Simulation summary

r2SCAN run on C_Si–H complex near the SiO₂/4H-SiC(112̄0) interface, Δz = 0.9 Å into 4H-SiC from interface 1 (remark: one site in one model; this method missed its lab check) finished: C-H bond length, charge state +1 = 1.090 Å, harmonic C–H stretching wavenumber in charge state +1 = 3076 cm-1, C-H stretch wavenumber with anharmonic correction, charge +1 = 2942 cm-1, harmonic C-D bond-stretching wavenumber, charge state q = +1 = 2258 cm-1, anharmonic ν(C-D), q = +1 = 2186 cm-1